DFT results

Mg5Se4Te [R3m] by DFT (r2SCAN) => mass density 3.402 g/cm^3, average nearest-neighbor distance 2.589 Å, a-axis length 4.270 Å, unit-cell parameter c 52.40 Å, average of the 4 shortest interatomic distances from the Mg site 2.619 Å
V4MnRu [P4/mmm] by DFT (PBEsol) => density of states within about 0.2 eV of the Fermi energy 0.639 states/eV per atom
La2PdZnP2O2 [P-4m2] by MACE-MPA-0 (machine-learned potential) => stiffness matrix element C44 39.46 GPa, isotropic Poisson ratio (VRH) 0.292, longitudinal wave velocity of the polycrystalline aggregate 4.724 km/s, transverse acoustic velocity vT in polycrystalline form 2.561 km/s, θD from elastic constants 327.4 K
Y2Rh6Al3B [P-6m2] by DFT (r2SCAN) => density of states within about 0.4 eV of the Fermi energy 0.402 states/eV per atom
CoZr4N5 [I4/m], spins alternating (101) planes by HISS => magnetic moment 0.0 μB per atom
Zr2Si3C5 [I-4m2] by DFT (PBEsol) => density of states within about 0.2 eV of the Fermi energy 0.113 states/eV per atom
MgCu5 [P-62m] by MACE-MPA-0 (machine-learned potential) => volume per atom 13 Å3/atom
MgZn2O3 [P-3m1] by vdW-DF-cx => volume per atom 10 Å3/atom